polar orthorhombic (Pca21) Hf0.5Zr0.5O2 with N on 3.12% of the anion sites and F on 3.12% of the anion sites, stress-free, one quasi-random Hf16Zr16O60N2F2 cell; r2SCAN (remark: not checked against measurements); unit-cell dimension a 5.267 Å; b 5.058 Å; cell length c 5.094 Å
indium gallium oxide (amorphous, 2 In per 1 Ga), O atom (neighbours Ga at 2.04 Å (which has 5 O), In at 2.07 Å (5 O), In at 2.24 Å (4 O), In at 2.27 Å (5 O); 2.57 Å from the defect) at an O vacancy holding one H (charge -1; as H on metal; the missing O was bonded to 4 In; nearest metals In at 2.1 Å, In at 2.2 Å, In at 2.3 Å, In at 2.4 Å and Ga at 2.7 Å); HSE06 on r2SCAN geometries (remark: such values missed their lab check; a learned potential made the glass; it may ionize in a larger cell; metals trap two of the electrons, and in HSE06 such forms are almost never as stable as charge +1); ¹⁷O quadrupolar coupling constant C_Q -2.58 MHz; electric-field-gradient (EFG) asymmetry η 0.16
adsorbate-free β-Si3N4(0001), C atom (bonded to 3 H and N; C-N 1.45 Å; one of 3 alike) of intact adsorbed Zr(NEtMe)4, 0.67 nm⁻² coverage; r2SCAN ΔSCF on r2SCAN+rVV10 geometries (remark: its lab check passed, but had no case like this; the surface is metastable, as it has a lower form; partly dissociated, with a bond stretched by over 18%); C 1s core-level binding energy (CLBE, from the surface's pre-adsorption vacuum level, aligned to one measured peak) 291.20 eV
hydroxylated m-HfO2(-111) slab with 2.3 singly coordinated and 2.3 bridge-bonded OH groups per nm² of surface, C atom (bonded to 3 H and N; one of 4 alike) of intact adsorbed Mo(NtBu)2(NMe2)2, 0.57 nm⁻² coverage; r2SCAN ΔSCF on r2SCAN+rVV10 geometries (remark: its lab check passed, but had no case like this); C 1s core-level binding energy (CLBE, from the surface's pre-adsorption vacuum level, aligned to one measured peak) 289.88 eV
non-crystalline Al3O3N, reaction Al-O + HBr → Al-Br + H-O of one molecule with one Al-O bond, O bound to 3 Al is displaced from Al with 4 O and 1 N ligands, at a single representative 1.84 Å bond forming Al–O–Al angles of 95° and 122°; r2SCAN+rVV10 (remark: a learned potential made the glass; other bonds change too; the attacked bond doesn't fully break); zero-point vibrational energy (ZPVE) correction to the saddle-point energy relative to the free molecule and the gas-free glass 0.01 eV; zero-point energy correction to the reaction energy (relative to the free gas and the empty glass) 0.17 eV
indium gallium oxide (amorphous, 1 In per 2 Ga), In atom (bonded to 5 O; 3.80 Å from the defect) at interstitial H (charge -1; as H on metal; nearest metals Ga at 1.5 Å, Ga at 2.8 Å, Ga at 3.0 Å, Ga at 3.3 Å and In at 3.4 Å); r2SCAN (remark: such values missed their lab check, which had only other elements; a learned potential made the glass; usually not the lowest form at this charge); ¹¹⁵In quadrupole coupling C_Q (eQV_zz/h) -242 MHz; electric-field-gradient (EFG) asymmetry η 0.44
reaction of adsorbed Ir(CH2CHCH2)3 with adsorbed O to give adsorbed Ir(CH2CHCH2)2(CH2CHCH) and adsorbed OH on Ir(111) pre-covered with 5.0 O atoms per nm², surface cell area 1.61 nm²; r2SCAN+rVV10//rev-vdW-DF2 (remark: the same calculation in rev-vdW-DF2 missed its lab check on clean surfaces' barriers; the barrier may be too high, as the path starts above the reactants' lowest state); activation energy relative to the separately adsorbed reactants 1.33 eV
amorphous In-Ga oxide (In:Ga = 1:1), O atom (bonded to 4 In; 2.37 Å from the defect) at an O vacancy holding one H (charge +1; as H on metal; the missing O was bonded to 3 In and 1 Ga; nearest metals In at 2.5 Å, In at 2.5 Å, In at 2.7 Å, Ga at 2.7 Å and In at 3.0 Å); HSE06 on r2SCAN geometries (remark: such values missed their lab check; a learned potential made the glass; includes a lasting rearrangement of the glass); ¹⁷O quadrupolar coupling constant C_Q -2.53 MHz
antipolar orthorhombic Pbca ZrO2 with a calcium cation fraction of 6.25% and a compensating oxygen-vacancy concentration of 3.12% of O sites, coherent with the (111) plane of the polar phase at 0% biaxial strain, in its own most stable orientation, one SQS supercell (Zr30Ca2O62); r2SCAN+rVV10; volume per cation 34.06 Å^3; mean of the two in-plane normal stresses (positive in tension) 0.4 GPa
monolayer HfS2 on a polar monolayer of CuGaP2Se6, √3×√3 on 1×1 cells, rotated by 30°, the polar layer strained to fit, the polar layer's dipole towards HfS2, which lies on its side with the Cu; rev-vdW-DF2 (remark: not checked against measurements); electric potential of the vacuum above relative to the vacuum below 0.154 V
gas-phase reaction In(SiH3)Cl2 → InCl2 + SiH3; a collision-limit estimate on PBE0-D3(BJ) (remark: not checked against measurements); upper limit of log10 k∞ (k∞ in s⁻¹) at 200 °C -9.6; upper limit of log10 k∞ (k∞ in s⁻¹) at 300 °C -4.8; upper limit of log10 k∞ (k∞ in s⁻¹) at 400 °C -1.4
(110) surface of tungsten with a 2×1 superstructure of oxygen in threefold hollows at half-monolayer coverage, adsorbed product of the step MeOH → OMe* + H* (MeOH dissociates at a bond to H), 0.88 nm⁻² coverage; r2SCAN on r2SCAN+rVV10 geometries (remark: the product may have lower forms); Φ (with adsorbate) 4.63 eV